crystal	case	functional	remark	C 1s core-level shift relative to C bonded to 3 H and one N in gas-phase CpHf(NMe2)3 [eV]	ΔBE_initial(C 1s) vs. C bonded to 3 H and N in HfCp(NMe2)3(g) [eV]	final-state component of the C 1s CLS vs C bonded to 3 H and N in HfCp(NMe2)3(g) [eV]
silanol-terminated SiO2 (α-cristobalite, (101) face) with 4.9 single ≡Si–OH sites per nm²	C atom (in a molecule with no bond to the surface; bonded to 3 H and N; one of 6 alike) of intact adsorbed HfCp(NMe2)3, areal coverage of 0.61 per square nanometer	r²SCAN ΔSCF on r²SCAN+rVV10 geometries	not checked against measurements	0.63	1.02	-0.39